1. tetragonal IrO2 [P42/mnm], neutral hydrogen interstitial defect (H_i), 24-atom supercell at +0.75% equibiaxial strain parallel to (001), O-rich growth conditions: PBE (remark: doubtful: it includes the strain energy of another functional's geometry) formation energy E_f 0.42 eV
2. Ga2SeS [P63mc], sheet, 1 layer: HSE06@PBE (remark: doubtful) electron affinity (EA) 3.61 eV